Q: What does PBEsol give for ordered Ge₀.₄Si₀.₆C (R3m)?
A: The E_form is 0.00 eV per atom.

Task: estimate the LDA result for Rb₂CdHfSe₄ (P6̄m2) (remark: doubtful: it includes the strain energy of another functional's geometry).
Answer: E_form -0.72 eV per atom

Q: What does PBEsol give for KLiZnS₂ (I4̄m2)?
A: The E_form is -1.15 eV per atom.

Q: What does SevenNet-0 (machine-learned potential) give for vacancy-ordered double perovskite Rb₂ZrCl₆ (Fm3̄m)?
A: The E_form is -2.04 eV per atom.